Computed values

Q: What does r²SCAN+rVV10 give for AgCl6Na2Tl [No. 146]?
A: The normalized first moment of the occupied Cl 3p projected density of states about the VBM is -2.28 eV.

Task: estimate the r²SCAN+rVV10 shifted to the HSE06 gap result for C21H17N [No. 2].
Answer: 589 nm refractive index for polarization 35° off the c-axis 1.68, n(589 nm) at 39° from the b axis 1.97 and n(589 nm) at 56° from the b axis 2.14

Task: estimate the DFT-r2SCAN result for Ag2Al2Ca [No. 139].
Answer: electric field gradient Vzz at Al -0.50 ×10²¹ V/m², η of the EFG at Al 0.00, size of the Al NMR quadrupolar coupling CQ 1.79 MHz and highest pure quadrupole resonance frequency of aluminum 0.536 MHz

Q: What does DFT-r2SCAN give for LaYPd4Ga2 [P-6m2]?
A: The C_abs/V of a small sphere in water (400–700 nm) is 25 μm²/μm³ and the C_abs/V of a small sphere in water (700–1350 nm) is 5.1 μm²/μm³.